r2SCAN+rVV10 gives Ga substituting for Pd in PdSnSe3 in C2/m (1 in 6) a net spin magnetic moment per cell of 1 μB and a highest spin moment of any atom of 0.200 μB.

PBEsol+SOC gives a gadolinium dopant on a tungsten site in barium tungsten oxide Ba3W2O9 in R-3c, No. 167 (1 of 4 replaced) a net spin magnetic moment per cell of 3.958 μB, a highest spin moment of any atom of 6.687 μB and a max. abs. orbital moment on a single atom of 0.006 μB.

HLE16 gives a tungsten dopant on a barium site in barium lanthanum ruthenium oxide Ba2LaRuO6 in R-3, No. 148 (1 of 8 replaced) (remark: not the ground state) a net spin magnetic moment per cell of 8.002 μB and a highest spin moment of any atom of 1.599 μB.

r2SCAN+D3(BJ) gives Ru substituting for Ti in Ti2Cl3I3 in Amm2 (1 in 8) (remark: doubtful: the cells may differ in a second way, such as a distortion that only some of them made, so their differences needn't come from the stated change) a net spin magnetic moment per cell of 2.001 μB and a highest spin moment of any atom of 1.018 μB.

r²SCAN predicts that Mo substituting for Al in Al2O3 in Pbcn (12.5% Mo) has a net spin magnetic moment per cell of 3 μB.

r2SCAN-L gives a vanadium dopant on a titanium site in calcium palladium titanium oxide CaPd3Ti4O12 in Im-3, No. 204 (1 of 8 replaced) a net spin magnetic moment per cell of 0.999 μB and a highest spin moment of any atom of 0.883 μB.

MS0 gives Ir substituting for Ge in Zr3GeO8 in I-42m (1 in 4) a net spin magnetic moment per cell of 1 μB and a highest spin moment of any atom of 0.689 μB.

r²SCAN predicts that a neutral tellurium monovacancy (3-fold site) in Ca2NiTe4O10Cl2 in P-1, No. 2 (38-atom host supercell) has a net spin magnetic moment per cell of 4 μB and a highest spin moment of any atom of 0.917 μB.

r²SCAN gives a phosphorus dopant on a carbon site (site 3 of 8) in Ti3Si5C8 in Pm, No. 6 (1 of 16 replaced) a net spin magnetic moment per cell of 1 μB and a highest spin moment of any atom of 0.232 μB.

r²SCAN gives Cd substituting for Ga (site 2 of 2) in hexagonal Ga2S3 in P61 (1 in 12) a net spin magnetic moment per cell of 1 μB and a highest spin moment of any atom of 0.392 μB.

r2SCAN+D3(BJ) gives a neutral Ga vacancy (site 1 of 5) in Ga5Al3P8 in Cm (32-atom cell) (remark: doubtful: the moment doesn't fit the electron count, so bands are partly filled on this k-mesh) a net spin magnetic moment per cell of 1.111 μB and a highest spin moment of any atom of 0.377 μB.

LDA predicts that a tellurium dopant on a magnesium site in karrooite (magnesium dititanate) in Cmcm, No. 63 (1 of 6 replaced) (remark: doubtful: the moment doesn't fit the electron count, so bands are partly filled on this k-mesh) has a net spin magnetic moment per cell of 0.538 μB and a highest spin moment of any atom of 0.071 μB.

r²SCAN predicts that an arsenic dopant on a selenium site (site 1 of 3) in La3AgSiSe7 in P6_3, No. 173 (1 of 28 replaced) has a net spin magnetic moment per cell of 1 μB and a highest spin moment of any atom of 0.258 μB.

LDA predicts that P substituting for Sn in Sr2SnO4 in P42/ncm (1 in 4) (remark: doubtful) has a net spin magnetic moment per cell of 0.353 μB and a highest spin moment of any atom of 0.102 μB.

GGA-PBEsol predicts that a barium dopant on a cesium site in cesium gadolinium sulfide CsGdS2 in R-3m, No. 166 (1 of 7 replaced) (remark: doubtful) has a net spin magnetic moment per cell of 49.22 μB and a highest spin moment of any atom of 6.929 μB.

LDA gives a tellurium dopant on an iodine site in a sheet of InPbClI2 (x_Te = 25%) (remark: doubtful) a net spin magnetic moment per cell of 0.085 μB and a highest spin moment of any atom of 0.019 μB.